{"compound": "Cu2 Si1 Zr1", "space_group": "P63/mmc, no. 194", "method": "DFT-r2SCAN", "volume per atom [Å^3/atom]": 14.6}
{"compound": "Br4 Cr1 Li2", "space_group": "C2/m, no. 12", "system": "biaxially strained by +1.6% in the (010) plane, cell otherwise fixed", "method": "DFT-HSE06", "theoretical E_gap [eV]": 3.02}
{"compound": "Ag3 Ge1", "space_group": "Pm-3m, no. 221", "method": "SOGGA11", "N(E) within ~0.4 eV of E_F [states/eV per atom]": 0.321}
{"compound": "Pb3 Se4 Sn1", "space_group": "R-3m, no. 166", "method": "DFT-HSE06", "unit-cell parameter a [Å]": 4.333, "c [Å]": 42.52, "calculated density [g/cm³]": 7.610, "average nearest-neighbour interatomic distance [Å]": 3.057}
{"compound": "Mg3 Se2 Te3 Zn2", "space_group": "Imm2, no. 44", "method": "DFT-PBEsol", "formation energy [eV atom⁻¹]": -0.74}
{"compound": "Au2 Ba1 Hf1 Te4", "space_group": "I222, no. 23", "method": "DFT-HSE06", "theoretical E_gap [eV]": 1.80}
{"compound": "L12 TiAl3", "space_group": "Pm-3m", "expt.": "TiAl3 (I4/mmm): formation enthalpy -142.26 kJ/mol (298 K)", "method": "DFT-r2SCAN", "formation energy [eV atom⁻¹]": -0.42}
{"compound": "Pb4 Pd3", "space_group": "R-3m, no. 166", "method": "DFT-PBEsol", "N(E) within ~0.2 eV of E_F [states/eV per atom]": 0.424}
{"compound": "La1 P1 Se1 Sr1", "space_group": "R3m, no. 160", "method": "DD-RSH-CAM", "theoretical minimum direct band gap [eV]": 2.058}
{"compound": "Cr2 K1 O8 Rb1 Sr1", "space_group": "R3m, no. 160", "system": "biaxial ε_∥ = +4.5%, (0001) plane", "method": "r2SCAN+rVV10", "strain energy [meV per atom]": 14.78, "⟨σ_∥⟩ (tension positive) [GPa]": 3.254}
{"compound": "Cu2 Fe3 Ir3", "space_group": "Cmmm, no. 65", "method": "OFR2", "magnetic moment per atom [μB/atom]": 1.15}
{"compound": "F6 Os1 Rb1", "space_group": "R-3m, no. 166", "method": "DFT-HSE06", "remark": "doubtful", "hole conductivity effective mass (directional harmonic mean) [m0]": 6.550}
{"compound": "half-Heusler TiPtGe", "space_group": "F-43m", "system": "+2.4% biaxial strain in the (110) plane, other dimensions held", "method": "PET-OMat-S (machine-learned potential)", "strain energy [meV per atom]": 20.51, "⟨σ_∥⟩ (tension positive) [GPa]": 7.157}
{"compound": "Cr1 Ni3 Te4", "space_group": "R3m, no. 160", "system": "parallel spin alignment", "method": "AM05", "magnetic moment per atom [μB/atom]": 0.15}
{"compound": "Ga1 Gd4 Hg2 Pt1", "space_group": "Pmmm, no. 47", "system": "-1.5% uniaxial deformation along [010]", "method": "HISS", "magnetic moment per atom [μB/atom]": 3.66}
{"compound": "MgS", "space_group": "Cmcm", "method": "DD-RSH-CAM", "theoretical E_gap [eV]": 4.70}
{"compound": "C5H12Te4", "space_group": "I-4, no. 82", "method": "r2SCAN+rVV10", "remark": "doubtful", "hole conductivity effective mass (directional harmonic mean) [m0]": 1.890}
{"compound": "SrAg4Sb4", "space_group": "I4/m", "method": "DFT-PBEsol", "volume per atom [Å^3/atom]": 27.5}
{"compound": "GeHfO3", "space_group": "R3m", "method": "MACE-MPA-0 (machine-learned potential)", "volume per atom [Å^3/atom]": 14.6}
{"compound": "Ga2 In4 S1 Se5", "space_group": "P3m1, no. 156", "system": "at 4 GPa", "method": "DFT (LDA)", "hole conductivity effective mass (directional harmonic mean) [m0]": 0.110}
{"compound": "Co1 I3", "space_group": "C2/m, no. 12", "system": "+1.6% uniaxial deformation along [010]", "method": "SCAN0", "theoretical E_gap [eV]": 2.56}
{"compound": "Sr2CuNiO3Se", "space_group": "P4/nmm", "method": "HSE03", "magnetic moment per atom [μB/atom]": 0.16}
{"compound": "As3 B4 Ga2 Sb3", "space_group": "P3m1, no. 156", "method": "PET-OMAD-S+D3(BJ) (machine-learned potential)", "softest optical mode frequency at q = 0 (negative if unstable) [cm^-1]": 41.36}
{"compound": "As3 Ga2 K2", "space_group": "P21/c, no. 14", "system": "+0.75% uniaxial deformation along [100]", "method": "PET-OMAD-S (machine-learned potential)", "strain energy [meV per atom]": 0.264, "uniaxial tensile stress (negative in compression) [GPa]": 0.435}